Simulation summary

amorphous 10:1:1 indium-gallium-zinc oxide, In atom (bonded to 5 O; to 6 O without the defect; 2.40 Å from the defect) at an O vacancy (charge 0; the missing O was bonded to 4 In; nearest metals In at 1.5 Å, In at 1.9 Å, In at 2.4 Å, In at 2.6 Å and In at 3.7 Å); r²SCAN (remark: not checked against measurements; a learned potential made the glass; includes a lasting rearrangement of the glass; with the core hole its sign may differ); initial-state In 1s core-level shift (CLS) from the mean In binding energy in the defect-free film: 0.25 eV; defect-induced initial-state shift in the In 1s binding energy of the same atom: 0.39 eV
amorphous In-Ga mixed oxide with a molar In-to-Ga ratio of 3:1, O atom (neighbours In at 2.06 Å (which has 5 O), In at 2.09 Å (4 O), In at 2.14 Å (6 O); 3.53 Å from the defect) at an O vacancy (charge +2; the missing O was bonded to 3 In; nearest metals In at 2.5 Å, In at 2.6 Å, In at 2.9 Å, Ga at 3.1 Å and In at 3.2 Å); r²SCAN with half a core hole (remark: such values missed their lab check; a learned potential made the glass; includes a lasting rearrangement of the glass); ΔE_onset (O K-edge XAS, relative to the same atom without the defect): -0.41 eV; O K-edge XAS spectral centroid relative to that of the same atom in the absence of the defect: -0.12 eV
6L WS₂ with layer sequence AbA–BcB–CaC–BcB–CaC–AbA (bottom to top), stacking order: bottom → top, anions: uppercase; rev-vdW-DF2 with spin-orbit coupling (remark: not checked against measurements); difference in mean electrostatic potential at the atomic sites (layer 2 minus layer 1, counted from the bottom): -51.7 mV; difference in mean electrostatic potential at the atomic sites (layer 3 minus layer 2, counted from the bottom): -59.6 mV; difference in mean electrostatic potential at the atomic sites (layer 4 minus layer 3, counted from the bottom): 59.2 mV; difference in mean electrostatic potential at the atomic sites (layer 5 minus layer 4, counted from the bottom): -60.3 mV; difference in mean electrostatic potential at the atomic sites (layer 6 minus layer 5, counted from the bottom): -68.4 mV
the aqueous cleavage of the Si-H bond of SiH2(GeH3)-H (a cluster model of SiGe) by water (helped by NH3), 3 further explicit waters, etchant at 1 mol/L, associative path; ωB97M-V/C-PCM//B3LYP-D4 (remark: this method missed its lab check); ΔG(separated reactants → reactant complex) at 25 °C: 41.1 kJ/mol; ΔG_TS1 referenced to the separate reactants (Si–O bond making and H transfer, T = 25 °C): 77.3 kJ/mol; ΔG(INT) vs. separated reactants (adduct, 25 °C): 57.8 kJ/mol; Gibbs free energy of TS2 (Si–H bond cleavage with H transfer) relative to the separated reactants at 25 °C: 101.1 kJ/mol; G_rel of the product complex (25 °C, reference: infinitely separated reactants): -27.5 kJ/mol
amorphous InGaZnO4, In atom (with a share of the trapped electrons; neighbours O at 2.21, 2.25, 2.26 and 2.28 Å; nearest metal In at 2.83 Å; 1.59 Å from the defect) at an O vacancy with one H 3.5 Å away (charge -1; as H on metal; the missing O was bonded to 3 In and 1 Ga; the metals nearest to the vacant site are In at 1.6 Å, In at 1.8 Å, In at 2.2 Å, Zn at 3.5 Å and Ga at 3.6 Å); HSE06 ΔSCF on r²SCAN geometries (remark: not checked against measurements; a learned potential made the glass; metals trap two of the electrons, and in HSE06 such forms are almost never as stable as charge +1; without the cell's charged background, about 0.2 eV higher per unit of positive charge); core-electron binding energy shift ΔCEBE of In 3d from the In mean in the defect-free film: -0.14 eV
the reaction NH3* → NH2* + H* on Rh(211) precovered with 9.4 NH per nm², 1.07 nm² cell; harmonic transition-state theory on optB88-vdW//rev-vdW-DF2 (remark: the same calculation in rev-vdW-DF2 missed its lab check on clean surfaces' barriers); log10 of the forward rate coefficient in s⁻¹ at 200 °C: 1.0; log10 of the forward rate coefficient in s⁻¹ at 300 °C: 2.8; log10 of the forward rate coefficient in s⁻¹ at 400 °C: 4.1; base-10 logarithm of the per-site reverse rate constant in s⁻¹ at 300 °C and unit coverages: 4.5; log10 of the unblocked reaction probability per gas-surface encounter at 300 °C (no blocking by the layer): -7.9
diamond-cubic Ge [Fd-3m], oxygen–silicon defect pair (Oᵢ–Si_Ge), at the measured lattice, charge 0, Cs symmetry, local vibrational mode: the 2nd highest of 4; RPBE; harmonic mode frequency ω (64-site supercell, Brillouin zone sampled at one point): 476 1/cm
the reaction CH3CH2CH2CH2* → CH3CH2CH2CH* + H* on Al/Ru-terminated RuAl(110); rev-vdW-DF2 (remark: not checked against measurements); reaction energy for separately adsorbed reactants and products: -0.29 eV
baddeleyite-type HfO₂, tin–nitrogen defect pair (Sn_Hf–N_O), minimum-energy configuration at every charge state; DD-r²SCAN (remark: the supercell may bias an open shell's anisotropy; not checked against measurements); dE_f/dε_∥ ((001) biaxial strain, tension positive, charge state +2, E_F = E_VBM): -4 meV/%; dE_f/dε (uniaxial stress ∥ [100], tensile ε > 0, q = +2, E_F = E_VBM): 34 meV/%
WC [P-6m2], palladium substitutional on carbon (Pd_C), element-rich limits at μ_i = μ_i(pure element) or where a vacancy formation energy reaches zero, other compounds neglected; r²SCAN (remark: not checked against measurements); dissolution energy of Pd from bulk Pd (W-rich): 7.56 eV; dissolution energy of Pd from bulk Pd (C-rich): 8.02 eV
gas-phase dissociative ionization e⁻ + MgCpPh → MgPh⁺ + Cp + 2 e⁻; PBE0-D3(BJ)//ωB97X-D3(BJ) (remark: not checked against measurements); 0 K thermochemical threshold energy: 10.13 eV
H-terminated diamond(111), with one H on each top C atom, ordered monolayer of the alkyne C14H26 (C-H* + R-C≡CH → C-CH=CHR*, R = dodecyl), packing density 3.65 molecules/nm², 1 per supercell; optB88-vdW on rev-vdW-DF2 geometries (remark: not checked against measurements); reaction energy per molecule relative to the uncoated surface and gas-phase molecules (negative = favorable): -2.50 eV
amorphous Ga-Zn oxide (Ga:Zn = 1:5), Zn atom (bonded to 4 O; 3.45 Å from the defect) at interstitial H (charge +1; as a hydroxyl; nearest metals Zn at 2.4 Å, Zn at 2.5 Å, Zn at 2.6 Å, Zn at 2.8 Å and Zn at 2.8 Å); r²SCAN (remark: not checked against measurements; a learned potential made the glass; without the cell's charged background, about 0.2 eV higher per unit of positive charge; with the core hole its sign may differ); initial-state Zn 1s core-level shift (CLS) from the mean Zn binding energy in the defect-free film: 0.35 eV; defect-induced initial-state shift in the Zn 1s binding energy of the same atom: 0.16 eV
amorphous Ga-Zn mixed oxide with a molar Ga-to-Zn ratio of 1:2, O atom (neighbours Ga at 1.83 Å (which has 4 O), Ga at 1.99 Å (5 O), Zn at 2.05 Å (4 O), Zn at 2.43 Å (5 O)), non-defective cell, melt-quench realization 6, spectrum broadened by 1 eV, photon energies calibrated using the experimental ZnO peak; r²SCAN with a full core hole (remark: not checked against measurements; a learned potential made the glass); X-ray absorption cross-section σ at O K-edge peak 1 of 2: 1.06 Mb; peak absorption cross section at the oxygen K edge (2nd peak out of 2): 0.59 Mb
A-La₂O₃, bismuth substitutional on lanthanum (Bi_La), total magnetic moment 1 μB for q = -1 and 0 μB for q = -2; HISS (remark: one charge is never the lowest (negative U); the same atoms are lower as another defect; the host also self-traps holes; such barriers missed their lab check, and real ones can be far lower); nonradiative hole capture barrier in the Marcus approximation, charge state -2 before capture: 1.81 eV
GaAl₃P₄ [P-43m], tungsten substitutional on aluminum (W_Al), ordered phase of the alloy; DD-RSH-CAM (remark: spin-orbit coupling matters here, and is left out; less sure for a partly filled d or f shell; a charge may not be stable); (2+/+) level relative to the valence band maximum: 0.03 eV; (2+/+) level's depth below the conduction band minimum: 2.43 eV
initially bare amorphous Al2O3, after replacing 2.7 O per nm² by 2 Br each, reaction O(surface) + Br2(g) → 2 Br(surface) + 1/2 O2(g), 1.11 nm² cell; HSE06//r²SCAN+rVV10 (remark: not checked against measurements; a rebuilt layer, which a real surface needn't reach; one patch of a glass that a learned potential made); average ΔE of reaction over the coverage range from zero to the present coverage: 0.33 eV
monolayer WSe₂, one impact of a neutral 15 eV Ar atom, 0° incidence, targeted 0.1 Å from the highest W, straight-line path 1.84 Å from one top-layer Se atom and 1.87 Å from another, 0 K slab, z positive into the surface from the host's highest atom; r²SCAN molecular dynamics (remark: one trajectory, not a mean); kinetic energy of the substrate at t = 1.3 fs: 0.00 eV; kinetic energy of the substrate at t = 8.9 fs: 0.00 eV; kinetic energy of the substrate at t = 16.7 fs: 0.00 eV; kinetic energy of the substrate at t = 24.9 fs: 0.09 eV; kinetic energy of the substrate at t = 35.9 fs: 1.35 eV; kinetic energy of the substrate at t = 38.7 fs: 2.02 eV
gas-phase ligand exchange between SiBr₄ and TiCl₄ to form SiBr₃Cl and TiBrCl₃; transition-state theory with Eckart tunneling on PBE0-D3(BJ)//ωB97X-D3(BJ) (remark: not checked against measurements); log10(k_∞/cm³ molecule⁻¹ s⁻¹) at 100 °C: -30.4; log10(k_∞/cm³ molecule⁻¹ s⁻¹) at 200 °C: -27.1; log10(k_∞/cm³ molecule⁻¹ s⁻¹) at 300 °C: -24.9; log10(k_∞/cm³ molecule⁻¹ s⁻¹) at 400 °C: -23.4
CH₃CCHCCH₃ on θ-CuAl₂(101), Al/Cu termination; rev-vdW-DF2 (remark: the surface itself rearranges); q_ads (Bader): -1.88 e; ΔΦ (after minus before adsorption) at one adsorbate per 1.41 nm²: -0.27 eV; upper end of the adsorbate's harmonic vibrational spectrum: 2970 1/cm
a free-standing (100) film of 6 cation layers cut from polar orthorhombic (Pca21) HfO2, polar axis c, 1×2 cell, bare, doped with 1 Ta for Hf and 1 N for O per 51 Å² cell, dopants in the outermost cation layer; one-shot HSE06 on r²SCAN+rVV10 orbitals and geometries (remark: not checked against measurements; the k-mesh can miss a band edge); vacuum level on the side nearer the dopants minus the valence band edge energy: 8.08 eV; far-side ionization potential (IP): 8.34 eV; electron affinity (EA) at the face closest to the dopants: 3.11 eV; surface electron affinity on the side of the slab furthest from the dopant atoms: 3.37 eV; calculated band gap (counting any surface states): 5.0 eV
Q³ α-cristobalite SiO₂(101) surface (4.9 SiOH nm⁻²), band of the symmetric N-C stretch of CH2 bonded to C and N (mixed with the rock of CH3 bonded to C; C-C stretch of CH3 bonded to C; one mode per cell) at the reacting site after the step O-H* + Hf(NEt2)4 → O-Hf(NEt2)3* + HNEt2, lateral cell size 1.6 nm²; r²SCAN+rVV10 (remark: the product may have lower forms); average interatomic distance in the bonds that stretch: 1.477 Å; longitudinal Cartesian force constant between the bonded atoms: 16.2 eV/Å²; contribution of the assigned motion to the band: 29 %
B-Nb2O5 [C2/c], Ga on Nb's site; HSE (remark: a charge may not be stable); classical barrier for electron capture by multiphonon emission at a center of charge -1: 0.14 eV
cubic ZnS, hydrogen–chlorine defect pair (Hᵢ–Cl_S), charge 0, C2v symmetry, local vibrational mode: the 3rd highest of 4, a bend or wag of H across its bonds to Zn and Zn; PBEsol at r²SCAN's lattice; harmonic mode frequency ω (64-site supercell, Brillouin zone sampled at one point): 641 1/cm